Calculated properties

With r2SCAN, we obtain for the (100) face of zircon-type LuVO4 a VBM depth below vacuum of 7.7 eV.

With r2SCAN+rVV10, we obtain for the (103) surface of CsSnTe2 (space group P4/nmm) (remark: perhaps lowered by a distortion) a surface energy per unit area of 0.2 J/m2.

With r2SCAN, we obtain for K2Au3Te3 (space group P-62m) a formation enthalpy of -0.5 eV atom⁻¹.

With r2SCAN+U, we obtain for Cu3CdO4 (space group Pm-3n) a calculated energy band gap of 0.9 eV.

With rev-vdW-DF2, we obtain for Bi2Se3 (space group C2/c) a formation enthalpy of -0.3 eV atom⁻¹. When Bi2Se3 (R-3m) is measured, the formation enthalpy is -145.5 kJ/mol (298.15 K, selected average of experimental determinations).

With r2SCAN, we obtain for AcGe2 (space group I41/amd) a formation enthalpy of -0.7 eV atom⁻¹.

Calculations on Ca2MnSnO6 (space group P21/c) with r2SCAN+U yield a total magnetic moment per atom of 0.3 μB/atom.

Calculations on the (111) surface of Ni2CuAl (space group I4/mmm) (no spin) with r2SCAN yield a surface energy per unit area of 2.2 J/m2.

Calculations on BaPt4Sb6 (space group R-3) with r2SCAN+rVV10 yield a volume per atom of 25 A^3/atom.

With r2SCAN, we obtain for the (20-21) face of AuGaO2 (space group P63/mmc) (remark: may be polar) a surface energy per unit area of 1.0 J/m2.

With r2SCAN+U, we obtain for Ba3ScTi2O9 (space group Cmcm) a bulk modulus B0 of 129 GPa.

With r2SCAN+rVV10, we obtain for Ag4CuAl2F12 (space group P-1) (remark: the magnetic order is undecided) a total magnetic moment per atom of 0.0 μB/atom.

Calculations on CsLuO2 (space group P63/mmc) with r2SCAN yield a mass density of 7.99 g/cm3, a decomposition energy (negative if stable) of 5 meV atom⁻¹ and an E_coh per atom of 5.54 eV atom⁻¹. When CsLuO2 (phase not stated) is measured, the density is 7.8 g/cm³.

With HSE06, we obtain for CuZn7Co15ThS32 (space group R3m) a calculated energy band gap of 1.5 eV.

With r2SCAN, we obtain for La3CuON2 (space group P4/mmm) a mass density of 7.20 g/cm3, a decomposition energy (negative if stable) of 103 meV atom⁻¹, an E_coh per atom of 5.72 eV atom⁻¹ and a total density of states (TDOS) at EF of 0.35 per eV per atom.

With r2SCAN+rVV10, against HSE06's band edges, we obtain for H_i in β-Mg3As2 a defect donor level below the conduction band edge of 0.93 eV, an acceptor charge transition level referenced to the VBM of 0.60 eV, an ionisation energy of the defect's deepest level with respect to the closer band edge of 0.60 eV and a H⁺ interstitial formation energy at the valence band edge of 1.29 eV.